First-principles data

crystal & system & functional & remark & Gibbs energy of the reactant complex relative to the separated reactants (25 °C) [kJ/mol] & Gibbs energy of the first transition state relative to the separated reactants (Si-O forms and H transfer, 25 °C) [kJ/mol] & Gibbs energy of the intermediate relative to the separated reactants (adduct, 25 °C) [kJ/mol] & Gibbs energy of the second transition state relative to the separated reactants (Si-O breaks, 25 °C) [kJ/mol] & Gibbs energy of the product complex relative to the separated reactants (25 °C) [kJ/mol] \\
\hline
the aqueous cleavage of the Si-O bond of Si(OH)2-O in the ring Si(OH)2O(SiH2O)4 (a cluster model of SiO2) by OH⁻ & 3 further explicit waters, etchant at 1 mol/L, associative path & ωB97M-V/SMD//B3LYP-D4 & this method missed its lab check & -27.4 & 34.1 & -8.5 & 17.1 & -29.3 \\